Calculated properties

compound	symmetry	system	functional	remark	mean in-plane stress, positive in tension [GPa]
Al3Cu3Ir2	P3m1	+1% isotropic strain within the (0001) plane	DFT-PBEsol	doubtful	3.417
Cu4SrBa3O8	Cm	+1% isotropic strain within the (010) plane	DFT-PBEsol	-	1.720
AlFeRu2	Fm-3m	-1.6% isotropic strain within the (110) plane	DFT-r2SCAN	not the ground state	-8.352
Ni2Pd	P-3m1	+1.5% biaxial (0001) strain at constant perpendicular cell length	DFT-PBEsol	-	6.802
TiZr3SSe7	P3m1	+3.6% biaxial strain in the (0001) plane, other dimensions held	rVV10	-	4.120
Zn4CdMgO6	P3	+3% biaxial (0001) strain at constant perpendicular cell length	DFT-r2SCAN	-	8.326
PbIn4Ge3Te4	Pm	+2.25% isotropic strain within the (001) plane	r2SCAN+rVV10	-	1.627
L12 CuAu3	-	+2% biaxial (111) strain at constant perpendicular cell length	DFT-r2SCAN	-	5.862
Bi2TeO6	Cmce	-3% biaxial (100) strain at constant perpendicular cell length	DFT-r2SCAN	-	-10.20
CoGaGe	P4/nmm	-2.4% biaxial strain in the (001) plane	DFT-PBEsol	-	-6.482